Simulation summary

amorphous Ga-Zn oxide (Ga:Zn = 5:1), O atom (bonded to 2 Ga and 1 Zn; 2.63 Å from the defect) at an O vacancy holding two H (charge 0; as two H on metals; the missing O was bonded to 3 Ga; nearest metals Ga at 1.7 Å, Ga at 1.9 Å, Ga at 2.1 Å, Zn at 2.9 Å and Ga at 3.0 Å) by LAK on r2SCAN geometries (remark: such values missed their lab check; a learned potential made the glass) => ¹⁷O C_Q 5.30 MHz